Compound & Symmetry & System & Theory & Remark & Result \\
\hline
AuPtCa2 & Amm2, #38 & - & GGA-PBEsol & - & formation energy -0.80 eV per atom \\
ZrHfS2Se2 & C2/m, #12 & at the lattice parameters of HfVS2Se2 & HSE06 & doubtful & computed band gap 0.23 eV \\
C54 titanium disilicide & Fddd, #70 & - & optB88-vdW & - & density of states within about 0.2 eV of the Fermi level 0.374 states/eV per atom \\
SnSiGe2 & Pm, #6 & - & PET-OMAD-S (machine-learned potential) & - & highest zone-centre vibration of the computed cell 370.3 cm⁻¹; energy of mixing from SnGe3 and SnSi3 in the R3m structure 2.671 meV/atom \\